Calculated properties

MgHfAs2 (#12) by DFT (PBEsol) -> electronic density of states near the Fermi level (within about 0.4 eV) 0.205 states/eV per atom
In6BiSbTe4 (#12) by DFT (PBEsol) -> electronic density of states near the Fermi level (within about 0.4 eV) 0.360 states/eV per atom
NbSnPt2Se8 (#10) by rVV10 -> electronic density of states near the Fermi level (within about 0.4 eV) 0.363 states/eV per atom, Hill-averaged shear modulus G_H 20.39 GPa, modulus of elasticity (Hill average) 52.69 GPa, Poisson's ratio ν_H in the Hill approximation 0.292
Hf2ZrTi3N6 (#12), +1.6% uniaxial strain along [100] by MS1 -> electronic density of states near the Fermi level (within about 0.4 eV) 0.382 states/eV per atom, strain energy E_s 3.084 meV atom⁻¹, stress along the uniaxial loading direction (positive for tension) 5.919 GPa